Computed values

A neutral As vacancy (next to 3 Al and 1 In) in InAlAsSb [R3m] (32-atom cell) was studied in HSE03, where its calculated highest occupied to lowest unoccupied eigenvalue gap equals 0.000 eV.
The (010) facet of NiCu₅Al₆ [Cmmm] (12.3 Å slab) was studied in r2SCAN+rVV10, where its electronic DOS in a window of about ±0.2 eV centered on the Fermi energy equals 0.218 states/eV per atom.
A neutral Ga monovacancy in GaAl₃P₃Sb [P3m1] (32 atoms per supercell, pure elements as reference) was studied in DFT-PBEsol (remark: doubtful), where its formation energy E_f equals 3.22 eV.
Within DFT-HSE06, NpPd₂Si₂ [I4/mmm] (remark: not the ground state) is found to have an electronic DOS in a window of about ±0.2 eV centered on the Fermi energy of 0.515 states/eV per atom, a spin polarisation in the vicinity of the Fermi level of -10.15 % and a highest spin magnetic moment among all atomic sites of 3.700 μ_B.
A neutral Si monovacancy in YPd₂Si [P6₃/mmc] (32 atoms per supercell, pure elements as reference) was studied in r2SCAN+SOC (remark: doubtful: it includes the strain energy of another functional's geometry), where its formation energy E_f equals 2.40 eV.
MgPt₂Si₂ [C2/m] was studied in DFT-PBEsol, where its calculated band gap equals 0.00 eV.
Within DFT-PBEsol, Co at the Ni position (site 3 of 5) in Ni₁₂AlAs₃ [P4/mmm] (doped with 8.33% cobalt) is found to have an a-axis length of 3.519 angstrom, a lattice parameter c of 14.20 angstrom, an average distance from the dopant site to its 12 nearest neighbors of 2.499 angstrom and a lattice volume change on a per-atom basis of -0.302 %.
A neutral La interstitial in SrLa2AlO [P4/mmm] (30-atom cell) was studied in DFT-PBEsol, where its electronic DOS in a window of about ±0.4 eV centered on the Fermi energy equals 0.619 states/eV per atom.
The (100) facet of BaNi₃P₂ [C2/m] (6.6 Å slab) was studied in MS-B86bl, where its electronic DOS in a window of about ±0.2 eV centered on the Fermi energy equals 0.606 states/eV per atom.
A neutral Li-on-U antisite defect in Li₂UN₂ [P3̄m1] (30 atoms per supercell, pure elements as reference) was studied in PET-OMat-S (machine-learned potential), where its formation energy E_f equals -0.41 eV.
Within DFT-HSE06, the (010) facet of FeSbSe [P2₁/c] (6.0 Å slab) is found to have an electron affinity (EA) of 4.39 eV.
Within DFT-HSE06, LaY₂In₃ [P4/mmm] is found to have an atomic volume of 27.9 Å^3/atom.
Sc₄PtAu₂Zn [R3̄m] was studied in DFT-r2SCAN, where its E_f equals -0.89 eV/atom.
Fr3KBrCl3 [Amm2] was studied in DFT-HSE06, where its volumetric mass density equals 4.199 g cm⁻³, its mean nearest-neighbour (NN) spacing equals 3.445 angstrom, its a-axis length equals 4.969 angstrom, its b lattice parameter equals 14.21 angstrom, its lattice parameter c equals 10.02 angstrom and its avg. distance from Br to its 6 NNs equals 3.591 angstrom.
The (112̄0) facet of Hf₂CoCuGe₂ [P3m1] (8.1 Å slab) was studied in DFT-PBEsol, where its electronic DOS in a window of about ±0.2 eV centered on the Fermi energy equals 0.616 states/eV per atom.
WNi₃Zn₂ [P4/mmm] was studied in r2SCAN-L, where its electronic DOS in a window of about ±0.2 eV centered on the Fermi energy equals 0.562 states/eV per atom.